compound	space group	system	method	remark	strain along the (110) plane normal [%]
HfO₇Sr₃Ti	I4mm	+0.75% equibiaxial strain in (110)	DFT-r2SCAN	-	-0.506
Ag₂EuSi₂	I4/mmm	-1.6% equibiaxial strain in (110)	DFT-PBEsol	-	1.582
CrCo2Ge	P4/mmm	-1.6% biaxial strain in the (110) plane	DFT-PBEsol	-	2.099
NbSn₄Ta	I422	+3% equibiaxial strain in (110)	DFT-r2SCAN	-	-1.715
PtRh₃Y₄	P4/mmm	+1% equibiaxial strain in (110)	DFT-r2SCAN	-	-1.084
BaCl₄Sr	P4/mmm	+1.6% equibiaxial strain in (110)	DFT-HSE06	-	-0.931
Fe₇Pd₉	I4/mmm	+1% equibiaxial strain in (110)	DFT-PBEsol	not the ground state	-0.913
CuPt₄Zn₃	I4/mmm	-1.5% equibiaxial strain in (110)	DFT-r2SCAN	-	1.476
AsBiTl₂	I4̄2d	-1.2% equibiaxial strain in (110)	DFT-r2SCAN	-	1.064
AlCaIrTi	P4/nmm	-1.5% equibiaxial strain in (110)	DFT-r2SCAN	-	1.229
RbCl2	I4/mmm	+3% biaxial strain in the (110) plane	DFT-HSE06	-	-0.364
FeNi₄Pd₄	I4/mmm	+3% equibiaxial strain in (110)	DFT-r2SCAN	-	-3.859